Simulation summary

According to PBEsol, ThRhAs (F-43m) (remark: doubtful) has a mean electron effective mass of 0.13 electron masses.

At the N12 level, C$_{16}$H$_{8}$F$_{6}$O$_{6}$S$_{2}$ (P$\bar{1}$) (under 1 GPa pressure) (remark: doubtful) shows a mean electron effective mass of 2.95 electron masses.